Computed values

V_O–2H complex near the SiO$_2$/GaN(1$\bar{1}$00) interface, z = 0.7 Å into amorphous SiO$_2$, with z = 0 at interface 1 by TASK (remark: one site in one model; one charge is only metastable; the passivant doesn't stay bonded at the defect; includes a wider rearrangement of the stack; the same calculation in HSE06 missed its lab check) → E(+4/+2) − E$_V$, with E$_V$ of GaN -1.10 eV, E(+3/+2) − E$_V$, with E$_V$ of GaN -3.17 eV
interstitial H atom near the interface of Si$_3$N$_4$ with GaN(1$\bar{1}$00), d = 2.2 Å from interface 2 into GaN, 1 N bond(s) for q = +1, 3 Ga bond(s) for q = -1 by DFT-r2SCAN (remark: one site in one model; one charge is only metastable; its rebonding leaves an atom further out short of a bond; the same calculation in HSE06 missed its lab check) → E(+1/-1) − E$_V$, with E$_V$ of GaN 2.39 eV